CsH$_{3}$F$_{4}$ (R3c, rhombohedral); DFT-r2SCAN; formation energy from the elements -2.08 eV atom⁻¹
Cs2Th2O5 (C2/m); r²SCAN+rVV10; formation energy from the elements -3.17 eV atom⁻¹
LaSbTe (Pnma); DFT-r2SCAN; formation energy from the elements -1.49 eV atom⁻¹
SrCa (Fd$\bar{3}$m, cubic); DFT-r2SCAN; formation energy from the elements 0.03 eV atom⁻¹
LiSrLa$_{2}$AsS$_{3}$ (Pmn2$_{1}$, orthorhombic); DFT-r2SCAN; formation energy from the elements -2.05 eV atom⁻¹
BaPa$_{2}$O$_{6}$ (P$\bar{3}$1m, trigonal); DFT-r2SCAN; formation energy from the elements -3.70 eV atom⁻¹
CdIn$_{4}$P$_{4}$Se (R3m, rhombohedral); HSEsol; formation energy from the elements -0.39 eV atom⁻¹
TcN$_{4}$Cl$_{2}$ (I4/mmm, tetragonal); r²SCAN+rVV10; formation energy from the elements -0.42 eV atom⁻¹